Crystal; Space group; System; Theory; Remark; γ_surf [J/m2]
(100) Ru2YCP surface; Cmcm, #63; 5.6 Å film; HSE03; doubtful: it includes the strain energy of another functional's geometry; 2.23
(110) ordered CdS0.5Se0.5 surface; I-42d, #122; 8.4 Å film; Stillinger-Weber (force field); -; 0.85